Calculated properties

PBEsol run on Li7Lu2Ir3 (space group P4/mmm), wavelength: 633, thickness: 10 finished: average C_abs/V of a small sphere in water (λ = 400–700 nm) = 34.4 μm² per μm³, average C_abs/V of a small sphere in water (λ = 700–1350 nm) = 5.3 μm² per μm³, ⟨ε2^inter⟩ (λ = 800–2500 nm) = 31.6
PBEsol run on BaPt2Al2 (space group I4/mmm), wavelength: 633, thickness: 10 finished: average C_abs/V of a small sphere in water (λ = 400–700 nm) = 27.0 μm² per μm³, average C_abs/V of a small sphere in water (λ = 700–1350 nm) = 4.2 μm² per μm³, ⟨ε2^inter⟩ (λ = 800–2500 nm) = 36.9
r2SCAN run on As2Ir2Sr (space group I4/mmm), wavelength: 633, thickness: 10 finished: average C_abs/V of a small sphere in water (λ = 400–700 nm) = 16.3 μm² per μm³, average C_abs/V of a small sphere in water (λ = 700–1350 nm) = 8.5 μm² per μm³, ⟨ε2^inter⟩ (λ = 800–2500 nm) = 10.9
PBEsol run on BaNb2O6Sr (space group Fm-3m), wavelength: 633, thickness: 10 finished: average C_abs/V of a small sphere in water (λ = 400–700 nm) = 9.2 μm² per μm³, average C_abs/V of a small sphere in water (λ = 700–1350 nm) = 49.2 μm² per μm³, ⟨ε2^inter⟩ (λ = 800–2500 nm) = 0.3
PBEsol run on Al2Li (space group I4/mmm), wavelength: 633, thickness: 10 finished: average C_abs/V of a small sphere in water (λ = 400–700 nm) = 4.6 μm² per μm³, average C_abs/V of a small sphere in water (λ = 700–1350 nm) = 3.3 μm² per μm³, ⟨ε2^inter⟩ (λ = 800–2500 nm) = 25.3
PBEsol run on C2ScTi (space group R-3m), wavelength: 633, thickness: 10 finished: average C_abs/V of a small sphere in water (λ = 400–700 nm) = 24.3 μm² per μm³, average C_abs/V of a small sphere in water (λ = 700–1350 nm) = 6.9 μm² per μm³, ⟨ε2^inter⟩ (λ = 800–2500 nm) = 26.9
PBEsol run on TiReTc (space group Cmcm), wavelength: 633, thickness: 10 finished: average C_abs/V of a small sphere in water (λ = 400–700 nm) = 6.9 μm² per μm³, average C_abs/V of a small sphere in water (λ = 700–1350 nm) = 3.8 μm² per μm³, ⟨ε2^inter⟩ (λ = 800–2500 nm) = 38.9
r2SCAN run on AuBaSb (space group P63/mmc) finished: average C_abs/V of a small sphere in water (λ = 400–700 nm) = 15.1 μm² per μm³
r2SCAN run on AsPd2Se3Te3 (space group R3), wavelength: 633, thickness: 10 finished: average C_abs/V of a small sphere in water (λ = 400–700 nm) = 10.9 μm² per μm³, average C_abs/V of a small sphere in water (λ = 700–1350 nm) = 2.2 μm² per μm³, ⟨ε2^inter⟩ (λ = 800–2500 nm) = 79.6
PBEsol run on layered LiO2Ti, wavelength: 633, thickness: 10 finished: average C_abs/V of a small sphere in water (λ = 400–700 nm) = 23.3 μm² per μm³, average C_abs/V of a small sphere in water (λ = 700–1350 nm) = 12.5 μm² per μm³, ⟨ε2^inter⟩ (λ = 800–2500 nm) = 0.4
PBEsol run on MgIr4 (space group I4/m), wavelength: 633, thickness: 10 finished: average C_abs/V of a small sphere in water (λ = 400–700 nm) = 7.2 μm² per μm³, average C_abs/V of a small sphere in water (λ = 700–1350 nm) = 2.2 μm² per μm³, ⟨ε2^inter⟩ (λ = 800–2500 nm) = 75.1
r2SCAN run on Rh4AgIn24Sn4 (space group P4/m), wavelength: 633, thickness: 10 finished: average C_abs/V of a small sphere in water (λ = 400–700 nm) = 11.0 μm² per μm³, average C_abs/V of a small sphere in water (λ = 700–1350 nm) = 3.3 μm² per μm³, ⟨ε2^inter⟩ (λ = 800–2500 nm) = 63.6
PBEsol run on LuRh3 (space group Pm-3m), wavelength: 633, thickness: 10 finished: average C_abs/V of a small sphere in water (λ = 400–700 nm) = 22.3 μm² per μm³, average C_abs/V of a small sphere in water (λ = 700–1350 nm) = 2.0 μm² per μm³, ⟨ε2^inter⟩ (λ = 800–2500 nm) = 64.3
r2SCAN+rVV10 run on I2Lu2Sn (space group P-3m1) finished: average C_abs/V of a small sphere in water (λ = 400–700 nm) = 10.9 μm² per μm³
r2SCAN run on Cd3Lu2Sn3 (space group Fmmm), wavelength: 633, thickness: 10 finished: average C_abs/V of a small sphere in water (λ = 400–700 nm) = 13.9 μm² per μm³, average C_abs/V of a small sphere in water (λ = 700–1350 nm) = 3.3 μm² per μm³, ⟨ε2^inter⟩ (λ = 800–2500 nm) = 48.7
PBEsol run on CaNi2Zn2 (space group I4/mmm), wavelength: 633, thickness: 10 finished: average C_abs/V of a small sphere in water (λ = 400–700 nm) = 16.9 μm² per μm³, average C_abs/V of a small sphere in water (λ = 700–1350 nm) = 4.6 μm² per μm³, ⟨ε2^inter⟩ (λ = 800–2500 nm) = 32.4